Computed values

LiCd2GaSe2S2 in #42 was studied in DFT (r2SCAN), where its polycrystalline transverse sound velocity equals 2.026 km/s and its θD from the mean sound velocity equals 233.3 K.

Within DFT (PBEsol), a (100)-oriented surface of NbMoGe4 in #12 (12.5 Å thick film) is found to have an electron work function of 4.2 eV.

A (11-20)-oriented surface of CoPt in #160 (4.0 Å thick film) was studied in BEEF-vdW (remark: doubtful: it includes the strain energy of another functional's geometry), where its surface energy γ equals 2.0 J/m².

Si substituting for C (site 1 of 4) in Ta5Ti2C7 in R-3m (14.3% Si) was studied in DFT-LDA, where its density of states within about 0.4 eV of the Fermi energy equals 0.374 states/eV per atom.

The (100) surface of HfMoN2 in Pnma (13.6 Å film) was studied in hybrid DFT (HSE06), where its calculated electronic band gap equals 0.0 eV.

Ba4Pd4LiAg3Zn4 in #160 was studied in AM05, where its density of states within about 0.4 eV of the Fermi energy equals 0.423 states/eV per atom and its mixing energy relative to BaPdAgZn and BaPdLiZn in the R3m structure equals -5.040 meV per atom.

Within DFT (r2SCAN), TmAu2 in #139 is found to have a density of states within about 0.2 eV of the Fermi energy of 1.895 states/eV per atom, an average Fermi velocity of 1.418 10⁵ m/s, a spin polarization near EF of -81.36 % and a largest atomic spin magnetic moment of 1.523 μB.

Mn4AlC2As in #187 was studied in DFT (r2SCAN), where its a-axis lattice constant equals 2.962 Å and its lattice constant c equals 12.04 Å.